We ran HSE06 on a missing O atom (v_{O}) in m-ZrO2 (charge -1, spin 1/2, on the O site with 4 Zr at a mean 2.21 Å, about C1 symmetry, nucleus: Zr with 6 O at 2.11 to 2.22 Å, 3.31 Å from the atom with the most spin) (remark: hardly checked against measurements for such a metal; the orbital term is left out, and may be large; the isotropic part lacks core polarization) and found that its ⁹¹Zr anisotropic hyperfine coupling constant b (A∥ = a + 2b) is -8.02 MHz.